Calculated properties

Q: What does HSE06 on r2SCAN+rVV10 geometries give for the tetragonal (P42/nmc) phase of HfO2 doped with Sc on 6.25% of cation sites, with 1.56% of the O sites vacant for charge compensation (epitaxial constraint: polar phase (001), biaxial strain -2%, orientation of lowest energy for this phase, 1 SQS, Hf30Sc2O63) (remark: the same calculation in r2SCAN+rVV10 missed its lab check)?
A: The total energy difference with respect to the Pca2_1 ferroelectric film is 45.5 meV per formula unit.

Task: estimate the LDA result for monoclinic Hf0.5Zr0.5O2, space group P21/c, doped with calcium (6.25% of cation sites) and containing 3.12% compensating oxygen vacancies (epitaxial constraint: polar phase (001), biaxial strain +2%, orientation of lowest energy for this phase, 1 SQS, Hf15Zr15Ca2O62) (remark: not checked against measurements).
Answer: total energy difference with respect to the Pca2_1 ferroelectric film -58.5 meV per formula unit